Compound	System	Theory	Remark	Mean reaction energy between zero coverage and this coverage [eV]
H-terminated Ge(100)-(2×1) (one H on each dimer atom) after adsorption of 3.1 O per nm²	reaction H2O(g) → O(surface) + H2(g), 1.28 nm² supercell	r2SCAN+rVV10	this method missed its lab check on metals; a rebuilt layer, which a real surface needn't reach	-0.18